Computed values

zinc-blende GaAs [F-43m], Sn on Ga's site, charge +1, no free-carrier scattering, 1e20 defects/cm³ by r2SCAN + T-matrix and Boltzmann transport (remark: this method missed its lab check on dopants that give free carriers) => lattice thermal conductivity at room temperature with defect scattering from the mass difference only 35.6 W/m-K
ZnInGaO4 [R3m], Sb on Ga's site, ordered model, charge +2, no free-carrier scattering, 1e20 defects/cm³, averaged over directions by r2SCAN + T-matrix and Boltzmann transport (remark: this method missed its lab check on dopants that give free carriers; the real, disordered material conducts heat much less well) => lattice thermal conductivity at room temperature with defect scattering from the mass difference only 23.8 W/m-K
3C-silicon carbide, P_Si, charge +1, no free-carrier scattering, 1e20 defects/cm³ by PBEsol (partly with r2SCAN force constants) + T-matrix and Boltzmann transport (remark: the same calculation in r2SCAN missed its lab check on dopants that give free carriers; the defect's scattering is probably a little low) => phonon thermal conductivity at room temperature with mean free paths limited to 20 nm by boundary scattering 36.8 W/m-K, phonon thermal conductivity at room temperature with mean free paths limited to 100 nm by boundary scattering 109 W/m-K, phonon thermal conductivity at room temperature with mean free paths limited to 1000 nm by boundary scattering 261 W/m-K
α-gallium nitride, Ag_Ga, charge -2, no free-carrier scattering, 1e20 defects/cm³, averaged over directions by r2SCAN + T-matrix and Boltzmann transport (remark: this method missed its lab check on dopants that give free carriers; the defect's scattering is probably a little low) => phonon thermal conductivity at room temperature with mean free paths limited to 20 nm by boundary scattering 15.4 W/m-K, phonon thermal conductivity at room temperature with mean free paths limited to 100 nm by boundary scattering 31.9 W/m-K, phonon thermal conductivity at room temperature with mean free paths limited to 1000 nm by boundary scattering 53.2 W/m-K
β-silicon nitride, C_N, 2c (on the threefold axis) N site, charge -1, no free-carrier scattering, averaged over directions by r2SCAN + T-matrix and Boltzmann transport (remark: this method missed its lab check on dopants that give free carriers; the defect's scattering is probably a little low; the change in the bonds probably reaches beyond the atoms calculated; this method makes the pure crystal's conductivity far too high) => phononic thermal conductivity at room temperature with 1 × 10¹⁷ defects per cubic centimeter 205 W/m-K, κ_ph (T = 300 K, n_def = 1 × 10¹⁸ cm⁻³) 205 W/m-K, 300 K lattice thermal conductivity at a defect density of 1E19 cm-3 202 W/m-K, lattice thermal conductivity κ_L (300 K, 1e20 defects/cm³) 181 W/m-K, κ_lat(300 K) at a defect concentration of 1×10²¹ cm⁻³ 111 W/m-K
cubic BAs [F-43m], interstitial Fe, neutral, 2 unpaired electrons by r2SCAN + T-matrix and Boltzmann transport (remark: this method missed its lab check; leaves out scattering by the defect's spin or reorientation) => phononic thermal conductivity at room temperature with 1 × 10¹⁷ defects per cubic centimeter 1410 W/m-K, κ_ph (T = 300 K, n_def = 1 × 10¹⁸ cm⁻³) 1120 W/m-K, 300 K lattice thermal conductivity at a defect density of 1E19 cm-3 467 W/m-K, lattice thermal conductivity κ_L (300 K, 1e20 defects/cm³) 144 W/m-K, κ_lat(300 K) at a defect concentration of 1×10²¹ cm⁻³ 59.2 W/m-K
magnesium oxide [Fm-3m], Pt_Mg, charge +2, no free-carrier scattering, 1e20 defects/cm³ by PBEsol (partly with r2SCAN force constants) + T-matrix and Boltzmann transport (remark: the same calculation in r2SCAN missed its lab check on dopants that give free carriers; the defect's scattering is probably a little low) => lattice thermal conductivity κ_L at room temperature including only the force-constant perturbation of the defect 47.4 W/m-K
α-Al2O3 [R-3c], Bi on Al's site, neutral, 1e20 defects/cm³, averaged over directions by r2SCAN + T-matrix and Boltzmann transport (remark: this method missed its lab check; may not be converged in the phonon mesh) => phonon thermal conductivity at room temperature with mean free paths limited to 20 nm by boundary scattering 10.4 W/m-K, phonon thermal conductivity at room temperature with mean free paths limited to 100 nm by boundary scattering 15.4 W/m-K, phonon thermal conductivity at room temperature with mean free paths limited to 1000 nm by boundary scattering 20.5 W/m-K
zinc-blende AlP [F-43m], B on P's site, charge -2, no free-carrier scattering by r2SCAN + T-matrix and Boltzmann transport (remark: this method missed its lab check on dopants that give free carriers; the defect's scattering is probably a little low) => phononic thermal conductivity at room temperature with 1 × 10¹⁷ defects per cubic centimeter 106 W/m-K, κ_ph (T = 300 K, n_def = 1 × 10¹⁸ cm⁻³) 105 W/m-K, 300 K lattice thermal conductivity at a defect density of 1E19 cm-3 102 W/m-K, lattice thermal conductivity κ_L (300 K, 1e20 defects/cm³) 81.8 W/m-K, κ_lat(300 K) at a defect concentration of 1×10²¹ cm⁻³ 42.9 W/m-K
zinc-blende indium phosphide [F-43m], Ca_In, charge -1, no free-carrier scattering, 1e20 defects/cm³ by HSE06 (partly with r2SCAN force constants) + T-matrix and Boltzmann transport (remark: the same calculation in r2SCAN missed its lab check on dopants that give free carriers; the defect's scattering is probably a little low) => phonon thermal conductivity at room temperature with mean free paths limited to 20 nm by boundary scattering 3.91 W/m-K, phonon thermal conductivity at room temperature with mean free paths limited to 100 nm by boundary scattering 8.37 W/m-K, phonon thermal conductivity at room temperature with mean free paths limited to 1000 nm by boundary scattering 15.0 W/m-K
silicon-I, Zn_i, charge +1, 1 unpaired electron, no free-carrier scattering, 1e20 defects/cm³ by r2SCAN + T-matrix and Boltzmann transport (remark: this method missed its lab check on dopants that give free carriers; leaves out scattering by the defect's spin or reorientation) => lattice thermal conductivity at room temperature with defect scattering from force-constant changes only (defect mass neglected) 128 W/m-K
diamond (carbon), Co_C, charge +1, no free-carrier scattering, 1e20 defects/cm³ by r2SCAN + T-matrix and Boltzmann transport (remark: this method missed its lab check on dopants that give free carriers) => phonon thermal conductivity at room temperature with mean free paths limited to 20 nm by boundary scattering 63.9 W/m-K, phonon thermal conductivity at room temperature with mean free paths limited to 100 nm by boundary scattering 177 W/m-K, phonon thermal conductivity at room temperature with mean free paths limited to 1000 nm by boundary scattering 348 W/m-K
zinc-blende Ge0.5Si0.5, Li_i, ordered model, charge +1, no free-carrier scattering by HSE06 (partly with r2SCAN force constants) + T-matrix and Boltzmann transport (remark: the same calculation in r2SCAN missed its lab check on dopants that give free carriers; the real, disordered material conducts heat much less well) => phononic thermal conductivity at room temperature with 1 × 10¹⁷ defects per cubic centimeter 133 W/m-K, κ_ph (T = 300 K, n_def = 1 × 10¹⁸ cm⁻³) 132 W/m-K, 300 K lattice thermal conductivity at a defect density of 1E19 cm-3 130 W/m-K, lattice thermal conductivity κ_L (300 K, 1e20 defects/cm³) 111 W/m-K, κ_lat(300 K) at a defect concentration of 1×10²¹ cm⁻³ 68.2 W/m-K
wurtzite aluminum nitride [P63mc], Ba_Al, charge -1, no free-carrier scattering, 1e20 defects/cm³, averaged over directions by r2SCAN + T-matrix and Boltzmann transport (remark: this method missed its lab check on dopants that give free carriers; the defect's scattering is probably a little low) => phonon thermal conductivity at room temperature with mean free paths limited to 20 nm by boundary scattering 26.6 W/m-K, phonon thermal conductivity at room temperature with mean free paths limited to 100 nm by boundary scattering 51.4 W/m-K, phonon thermal conductivity at room temperature with mean free paths limited to 1000 nm by boundary scattering 72.5 W/m-K
monoclinic gallium oxide, Al_Ga, tetrahedral Ga site, neutral, 1e20 defects/cm³, averaged over directions by HSE06 (partly with r2SCAN force constants) + T-matrix and Boltzmann transport (remark: the same calculation in r2SCAN missed its lab check) => lattice thermal conductivity at room temperature with defect scattering from the mass difference only 15.8 W/m-K, lattice thermal conductivity κ_L at room temperature including only the force-constant perturbation of the defect 16.1 W/m-K
zinc-blende boron phosphide, Ru_B, charge +1, no free-carrier scattering, 1e20 defects/cm³ by r2SCAN + T-matrix and Boltzmann transport (remark: this method missed its lab check on dopants that give free carriers) => phonon thermal conductivity at room temperature with mean free paths limited to 20 nm by boundary scattering 26.8 W/m-K, phonon thermal conductivity at room temperature with mean free paths limited to 100 nm by boundary scattering 58.4 W/m-K, phonon thermal conductivity at room temperature with mean free paths limited to 1000 nm by boundary scattering 92.4 W/m-K